Calculated properties

WAl3N2 in Imm2; DFT (PBE); volume per atom: 11.6 Å³/atom
InYN2 in P4/mmm, No. 123; DFT (PBEsol); calculated density: 7.093 g/cm3; mean nearest-neighbour distance: 2.385 angstrom; lattice constant a: 3.372 angstrom; unit cell dimension c: 4.770 angstrom; ⟨d⟩ from the In site to its 6 NNs: 2.385 angstrom
FeNi3 in Pmmn, No. 59; MACE-MPA-0 (machine-learned potential); ΔHf: -0.07 eV atom⁻¹
Cd3F2Br2Cl2 in Fmmm, No. 69, +2% [010] uniaxial strain; revPBE+D3; calculated minimum direct band gap: 2.178 eV